{"compound": "Ag4C4N4Te3S", "space_group": "Pm", "method": "evGW0@r²SCAN", "optical absorption threshold at 10 per micron [eV]": 3.863, "589 nm reflectivity [%]": 13.33, "refractive index n (λ = 589 nm)": 2.150, "refractive index n (λ = 193 nm)": 2.054, "absorption index k at 193 nm": 1.532}